Simulation summary

Crystal	Case	Method	Remark	Thermodynamic threshold (T = 0 K) [eV]
electron-induced dipolar dissociation of gaseous AlBr3 into Br⁻ and AlBr2⁺	-	PBE0-D3(BJ)//ωB97X-D3(BJ)	not checked against measurements	8.48
gas-phase dissociative electron attachment e⁻ + Mg(iPr-amd)2 → Mg(iPr-amd)⁻ + iPr-amd	iPr-amd: N,N'-diisopropylacetamidinato	r2SCAN-D4//ωB97X-D3(BJ)	not checked against measurements	3.94
gas-phase DI channel e⁻ + SbFCl → 2e⁻ + SbF⁺ + Cl	-	r2SCAN-D4//ωB97X-D3(BJ)	not checked against measurements	12.13
the gas-phase dissociative electron attachment e⁻ + AsFBr → AsBr + F⁻	-	B2GP-PLYP-D3(BJ)//ωB97X-D3(BJ)	not checked against measurements	0.92
gas-phase dissociative electron attachment e⁻ + B(allyl)Cl2 → B(allyl)Cl⁻ + Cl	-	CCSD(T)//ωB97X-D3(BJ)	not checked against measurements	3.00
gas-phase DEA channel GaH3(thf) + e⁻ → GaH2(thf)⁻ (weakly bound fragment complex) + H	thf: tetrahydrofuran	PBE0-D3(BJ)//ωB97X-D3(BJ)	not checked against measurements	2.53
gas-phase dissociative ionization e⁻ + Re(OMe) → Re + OCH3⁺ (rearranged) + 2 e⁻	-	B2GP-PLYP-D3(BJ)//ωB97X-D3(BJ)	not checked against measurements	10.05
the gas-phase dissociative electron attachment e⁻ + SiCl3(StBu) → SiCl2(StBu)⁻ + Cl	-	r2SCAN-D4//ωB97X-D3(BJ)	not checked against measurements	2.12
the gas-phase ion-pair formation e⁻ + Mo(NtBu)Br → MoBr⁻ + NtBu⁺ (rearranged) + e⁻	-	r2SCAN-D4//ωB97X-D3(BJ)	not checked against measurements	9.12
gas-phase dissociative electron attachment e⁻ + WO2(OiPr)2 → WO(OiPr)2 + O⁻	-	r2SCAN-D4//ωB97X-D3(BJ)	not checked against measurements	5.83
the gas-phase dissociative electron attachment e⁻ + SnMe(OMe) → SnMe + OCH3⁻	-	B2GP-PLYP-D3(BJ)//ωB97X-D3(BJ)	not checked against measurements	1.92
gas-phase dissociative ionization e⁻ + Nb(NEt2)2 → Nb(NEt2) + NEt2⁺ (rearranged) + 2 e⁻	-	r2SCAN-D4//ωB97X-D3(BJ)	not checked against measurements	8.72
gas-phase dissociative ionization e⁻ + Ni(CO)2(NMe3) → Ni(CO)(NMe3) + CO⁺ + 2 e⁻	-	ωB97M-V//ωB97X-D3(BJ)	not checked against measurements	15.28
gas-phase dissociative ionization e⁻ + Mo(NMe2)2 → Mo(NMe2)⁺ + NMe2 + 2 e⁻	-	r2SCAN-D4//ωB97X-D3(BJ)	not checked against measurements	9.09
dissociative electron ionisation of an isolated RuCl2(CO)3 molecule giving neutral RuCl(CO)3, Cl⁺ and 2 outgoing electrons	-	r2SCAN-D4//ωB97X-D3(BJ)	not checked against measurements	16.20
gas-phase dissociative ionization e⁻ + AlCl(NHMe) → Al(NHMe) + Cl⁺ + 2 e⁻	-	B2GP-PLYP-D3(BJ)//ωB97X-D3(BJ)	not checked against measurements	16.24